First-principles data

[HSEsol] CsI2Br(001) [Pnma], 9.7 Å thin film: calculated electronic band gap = 2.90 eV
[HSE06 hybrid DFT] Mg2Zn4GeO8 [I4/mmm]: calculated electronic band gap = 3.53 eV
[BEEF-vdW] L12 PdCu3, Ge at the Pd position, sublattice concentration 1/8: density of states within about 0.4 eV of the Fermi energy = 0.318 states/eV per atom
[r²SCAN+D3(BJ)-ATM] Hf5C4N [C2/m], neutral O interstitial, 30-atom cell, from the pure elements (remark: doubtful: it includes the strain energy of another functional's geometry): defect formation energy = 1.12 eV
[PET-OMAD-S (machine-learned potential)] CaV2Ga4 [I4/mmm] (remark: without LO-TO splitting): ω_max(Γ) = 265 cm-1
[r2SCAN meta-GGA] Al2ScCd [I4/mmm]: formation energy from the elements = -0.33 eV atom⁻¹
[r2SCAN meta-GGA] PdCu2In [P4/mmm], neutral In-site vacancy, pure-element reservoirs, 32-atom supercell: defect formation energy = 1.59 eV
[vdW-DF-cx] Sr3InO [Pm-3m]: volume per atom = 27.4 Å3/atom
[GGA-PBEsol] HfTiIr2Co2Zn2 [P-4m2], neutral Co-site vacancy, pure-element reservoirs, 32-atom supercell: defect formation energy = 1.28 eV
[HSE06 hybrid DFT] Ta2W3Mo2, slab model of the (10-11) surface, roughly 11 angstroms thick, using the ordered phase's crystallographic axes, outermost tantalum atoms replaced by aluminum: calculated electronic band gap = 0.00 eV
[r2SCAN meta-GGA] Fe3Pt6MnNi2 [C2/m] (remark: not the ground state): mean bond length at the Ni site for 12-fold coordination = 2.692 Å, mean bond length at the Mn site for 12-fold coordination = 2.718 Å
[PBEsol+SOC] KTaO3 [Pm-3m], Rh substituting for Ta, 1 in 8: total spin magnetic moment of the cell = 1.931 μB, largest on-site spin moment = 0.872 μB, maximum absolute local orbital moment = 0.228 μB
[PET-MAD-S 1.6 (machine-learned potential)] CsK2CdF5 [Immm]: modulus of rigidity (Hill average) = 15.42 GPa, E_Hill = 40.91 GPa, Poisson's ratio (Voigt–Reuss–Hill average) = 0.327, isotropic aggregate VP = 3.880 km/s, transverse acoustic velocity vT in polycrystalline form = 1.969 km/s, Debye characteristic temperature from elastic data = 244.5 K
[AM05] marcasite-type RuN2, vanadium at the Ru position, sublattice concentration 1/8: density of states within about 0.4 eV of the Fermi energy = 0.549 states/eV per atom, spin polarization near the Fermi level = 9.45 %, total spin magnetic moment of the cell = 0.463 μB, largest on-site spin moment = 0.559 μB
[rev-vdW-DF2] HfSiC2 [P-4m2], Sb at the Si position, sublattice concentration 1/8 (remark: doubtful: it includes the strain energy of another functional's geometry): substitution energy E_sub = 2.54 eV
[PBEsol+DMFT] Pd4TeSe3I8 [Cm]: maximum long-time d-shell magnetic moment in the paramagnetic phase = 0.027 μB, highest instantaneous on-site magnetic moment of the d electrons = 0.793 μB, quasiparticle mass renormalization = 1.021
[r²SCAN+D3(BJ)] In2AlTeSe2 [Cm]: volume per atom = 30.0 Å3/atom
[r2SCAN meta-GGA] SrCaGa2 [Amm2], (010) surface, 4.1 Å film: work function = 2.19 eV
[mBEEF] Ta4WC2N3 [Cm]: density of states within about 0.4 eV of the Fermi energy = 0.318 states/eV per atom
[GGA-PBEsol] AuSn3Sb(010) [P21/c], 4.5 Å thin film: E_surf = 0.39 J m⁻²
[HSEsol] Ir3CoSi2(110) [Pmc21], 3.5 Å thin film: calculated electronic band gap = 0.00 eV
[r2SCAN meta-GGA] Y2Nb16C9 [C2/m], near configuration: d_min(Y–Y) = 2.807 Å
[PET-OMat-S (machine-learned potential)] Cd2ZnHg3S5Te [P1]: modulus of rigidity (Hill average) = 17.33 GPa, E_Hill = 46.57 GPa, highest zone-center phonon frequency of the computed cell = 282.4 cm-1, ΔE_mix vs. P3 Cd2Zn4S5Te and P3 Cd2Hg4S5Te = -0.143 meV atom⁻¹, Poisson's ratio (Voigt–Reuss–Hill average) = 0.344, isotropic aggregate VP = 3.463 km/s
[GGA-PBEsol] Mn4Ru8Sb3As [Pm-3m]: crystal density = 10.69 g cm⁻³, average distance from each atom to its closest neighbor = 2.609 Å, unit cell dimension a = 6.111 Å, mean bond length at the Sb site for 8-fold coordination = 2.672 Å, mean bond length at the As site for 8-fold coordination = 2.572 Å
[HSEsol] Mg2NbRh4In [P4/mmm], neutral In-on-Nb antisite, supercell size: 32 atoms: density of states within about 0.4 eV of the Fermi energy = 0.182 states/eV per atom
[GGA-PBEsol] Cs4Sb2O5 [Cm]: unit cell dimension a = 10.57 Å, lattice parameter b = 6.898 Å, lattice constant c = 8.128 Å
[GGA-PBEsol] La2ScInO6(010) [P21/c], 8.5 Å thin film: electron affinity = 2.99 eV
[r2SCAN meta-GGA] Y3Sc4N7 [Immm], neutral N-site vacancy (site 2 of 4), pure-element reservoirs, 28-atom supercell: defect formation energy = 3.80 eV
[HSE06 hybrid DFT] Mg6ZnAl [C2/m], neutral Mg-site vacancy (next to 2 Al, 8 Mg and 2 Zn), pure-element reservoirs, 32-atom supercell (remark: doubtful: it includes the strain energy of another functional's geometry): defect formation energy = 0.75 eV
[r2SCAN meta-GGA] Pd2Cu7(10-10) [P-31m], 7.8 Å thin film: work function = 4.34 eV
[PET-OMAD-S (machine-learned potential)] Sc2PBi(11-20) [R3m], 3.7 Å thin film: E_surf = 0.97 J m⁻²
[r2SCAN meta-GGA] HgMoNiIr [I4/mmm]: crystal density = 15.04 g cm⁻³, average distance from each atom to its closest neighbor = 2.679 Å, unit cell dimension a = 3.932 Å, lattice constant c = 15.64 Å, mean bond length at the Ir site for 12-fold coordination = 2.778 Å, mean bond length at the Ni site for 12-fold coordination = 2.777 Å